DFT results

r2SCAN+rVV10 run on silicon-doped ZrO2, antipolar orthorhombic phase (Pbca), dopant concentration 6.25% of cation sites, film constrained in plane to the (001) net of the polar phase, biaxially strained by -3%, own lowest-energy orientation, alloy modeled by one Zr30Si2O64 SQS finished: Si effective coordination number = 4.7, mean interatomic distance from Si to its bonded neighbors = 1.758 Å, Zr effective coordination number = 6.7, mean interatomic distance from Zr to its bonded neighbors = 2.141 Å, O effective coordination number = 3.2, mean interatomic distance from O to its bonded neighbors = 2.094 Å
r2SCAN+rVV10 run on monoclinic P21/c Hf0.5Zr0.5O2 doped with 6.25% Si on the cation sites, film constrained in plane to the (001) net of the polar phase, biaxially strained by +1%, own lowest-energy orientation, alloy modeled by one Hf15Zr15Si2O64 SQS finished: Si effective coordination number = 4.4, mean interatomic distance from Si to its bonded neighbors = 1.720 Å, Hf effective coordination number = 6.5, mean interatomic distance from Hf to its bonded neighbors = 2.114 Å, Zr effective coordination number = 6.5, mean interatomic distance from Zr to its bonded neighbors = 2.126 Å
r2SCAN+rVV10 run on polar orthorhombic (Pca21) HfO2 with Si on 6.25% of the cation sites, clamped to the polar phase's (111) plane at -1% biaxial strain, in its own lowest orientation, one quasi-random Hf30Si2O64 cell finished: Si effective coordination number = 4.8, mean interatomic distance from Si to its bonded neighbors = 1.751 Å, Hf effective coordination number = 6.4, mean interatomic distance from Hf to its bonded neighbors = 2.111 Å, O effective coordination number = 3.1, mean interatomic distance from O to its bonded neighbors = 2.068 Å